crystal & space group & system & functional & remark & electron effective mass [m_0] & experimental value \\
\hline
MgO4Sn3 & P4mm & - & SCAN & - & 0.48 & - \\
rutile O2Ti & P4_2/mnm & +2.4% biaxial strain in the (110) plane & GFN1-xTB (tight binding) & - & 1.25 & unstrained O2Ti (anatase, I41/amd): electron mass 1 m_e (approximate) \\
Al2Ga3InP6 & P3m1 & - & WC & - & 0.17 & - \\
O4SiTi & P6_3 & at 12 GPa & PBE & doubtful & 3.51 & - \\
Rb2GeF6 & P-3m1 & - & SCAN & - & 0.66 & - \\
NbO5Ta & Pm & +3% biaxial strain in the (001) plane, other dimensions held & PBEsol & doubtful & 0.46 & - \\
Mg5O6Zn & P31m & +2.25% shear strain between [11-20] and [0001] & PBE & - & 0.33 & - \\
BIn2N4Y & Cm & at 6 GPa & PBEsol & - & 0.26 & - \\
PbCdS2 & P3m1 & at 4 GPa & PBE & - & 0.39 & - \\
GeSi3C4 & P3m1 & -1.5% uniaxial strain along [0001] & WC & - & 0.35 & - \\
AlBGaN3 & P6_3mc & - & PBE+D3(BJ) & doubtful & 0.86 & - \\
Pt2S8SnTi & C2/m & - & PBE & - & 0.40 & - \\